r²SCAN-L gives ordered Sn0.5Ge0.5Si4C (space group Cm, #8) (remark: doubtful: it includes the strain energy of another functional's geometry) an energy of mixing from GeSi4C and SnSi4C in the P3m1 structure of 9.098 meV/atom.